DFT results

According to r2SCAN with HSE06 band edges, the H$_{\mathrm{i}}$ defect in yttrium trifluoride (space group P6$_{3}$/m, #176) (in the growth limit that most favours this defect) has a formation energy (charge +1, Fermi level at VBM) of -3.39 eV, a formation energy (charge 0, Fermi level at VBM) of 3.20 eV and a formation energy (charge -1, Fermi level at VBM) of 10.54 eV.